Simulation summary

At the rev-vdW-DF2 level, BBr3 on the (110) surface of molybdenum (remark: some starts fell apart, so it may be short-lived) shows a shortest bond from adsorbate Br to surface Mo of 2.74 Å and a longest Br-B bond length within the adsorbate of 1.94 Å. At the r2SCAN meta-GGA level, monoclinic (P21/c) ZrO2 with Ga on 12.5% of cation sites and F on 6.25% of anion sites (σ = 0, single SQS configuration, Zr28Ga4O60F4) shows a mean static permittivity (at fixed strain) of 19.2, a lowest principal static permittivity (at fixed strain) of 17.0, a middle principal static permittivity (at fixed strain) of 19.9 and a highest principal static permittivity (at fixed strain) of 20.7. At the HSE06 ΔSCF on r2SCAN geometries level, Sn on the Mg site (SnMg) in magnesium oxide (charge 0, atom: Mg with 6 O at 1.97 to 2.12 Å, 4.3 Å from the defect) (remark: such values missed their lab check, which had only other elements; the frozen core may make Mg's shifts 10 to 20% too large) shows a core-level Mg 2p binding-energy shift (relative to the perfect crystal) of -0.35 eV. At the r2SCAN+rVV10 level, zinc blende AlN co-doped with 16.7% Sr and 16.7% Zr on the cation sites (σ = 0, single SQS configuration, Al32Sr8Zr8N48) (remark: not checked against measurements) shows a lattice constant a of 4.648 Å. At the LAK + Boltzmann transport level, Os2Al3-type Ru2Al3(110) roughened by 0.5 monolayer of its own atoms on random lattice sites (mean of 2 samples, 155 Å² surface cell) (remark: the same calculation in r2SCAN missed its lab check on pure metals) shows a diffuseness 1 - p of electron scattering (share of drift momentum lost, 0 if specular) of 0.824, an added resistivity times thickness per surface of a thick film (averaged over current directions) of 42.27 μΩ cm nm, an added resistivity times thickness per surface of a thick film (current along [1-10]) of 26.58 μΩ cm nm and an added resistivity times thickness per surface of a thick film (current along [001]) of 57.96 μΩ cm nm. At the PBE0-D4//rev-vdW-DF2 level, solid Zn(C11H22N2OPS)2 (C11H22N2OPS has SMILES CC(C)P([S-])(=NC(=O)N1CCCC1)C(C)C) (2 formula units per primitive cell of the P-1 molecular crystal) (remark: the same calculation in rev-vdW-DF2 missed its lab check on differences between like compounds; melting and decomposition are ignored; this method overstates metal-organics' vapor pressures, on average over tenfold; a very soft mode may overstate the entropy and pressure) shows a log10 of the vapor pressure in Pa (25 °C) of -7.9, a log10 of the vapor pressure in Pa (200 °C) of 3.1, a log10 of the vapor pressure in Pa (250 °C) of 4.9, a log10 of the vapor pressure in Pa (300 °C) of 6.3 and a sublimation temperature at a vapor pressure of 1 Torr of 450 K. At the transition-state theory on HSE06-D3(BJ)//r2SCAN+rVV10 level, bis(2,4-dimethylpentadienyl)ruthenium adsorbed on AlN(0001) surface terminated by NH2 on three quarters of the top Al and by NH3 on the remaining quarter (lateral cell area 1.00 nm², under 10 Pa of gas) (remark: not checked against measurements; the polar slab has an unscreened field) shows a log10 of the equilibrium fractional coverage by the intact molecule, ignoring reactions (250 °C) of -7.3. According to RPBE//rev-vdW-DF2, an adlayer of NH on Rh(211) (1.07 nm² cell) has a mean formation energy per adsorbate (13.1 per nm², against NH3(g) and H2(g)) of 1.04 eV, a mean formation energy per adsorbate (15.0 per nm², against NH3(g) and H2(g)) of 1.13 eV and a mean formation energy per adsorbate (16.9 per nm², against NH3(g) and H2(g)) of 1.27 eV.